Computed values

## VTiLi2O5 in P4/nmm
r²SCAN+U results
volume: 11.1 Å³/atom

## As3Se2 in R-3m
rev-vdW-DF2 results
volume: 22.2 Å³/atom

## ULu2O6 in P2/c
DFT-r2SCAN results
volume: 12.1 Å³/atom

## perovskite VMnO3 in Pnma
DFT-HSE06 results
volume: 9.9 Å³/atom

## SnHf3Sr4O12 in P-1
DFT-r2SCAN results
volume: 13.6 Å³/atom

## GaInTeSe in P-6m2
DFT-r2SCAN results
volume: 31.3 Å³/atom

## Ta5Mo4 in I4/mmm
DFT-r2SCAN results
volume: 16.8 Å³/atom

## Ga5GeSb3Te in P1
r²SCAN+rVV10 results
volume: 27.5 Å³/atom